{"formula": "ZrNi2Cu(100) slab", "sg": "I4/mmm", "case": "7.6 Å slab", "xc": "HSE06", "density of states within about 0.2 eV of the Fermi level [states/eV per atom]": 0.660}
{"formula": "Zr3NbC2N2(11-20) slab", "sg": "P-6m2", "case": "6.3 Å slab", "xc": "HSE06", "remark": "doubtful: it includes the strain energy of another functional's geometry", "surface energy [J/m²]": 3.0}